Within HSE06, Mg3ZnPb2S4Se2 (space group #1) (-0.75% (001) biaxial strain) is found to have a computed lowest direct band-gap energy E_dir of 2.696 eV, a strain energy of 0.489 meV per atom and a mean in-plane stress (negative in compression) of -0.360 GPa.
Within HSE06, Ruddlesden-Popper Ba2ZrO4 (+1.5% [001]/[100] shear strain) is found to have a computed lowest direct band-gap energy E_dir of 4.816 eV, a strain energy of 0.570 meV per atom and a τ_shear of 0.722 GPa.
RbLiMoO4 (space group #159) was studied in HSE06, where its computed lowest direct band-gap energy E_dir equals 6.274 eV.
Ta3NbO10 (space group #1) was studied in SCAN, where its computed lowest direct band-gap energy E_dir equals 3.501 eV.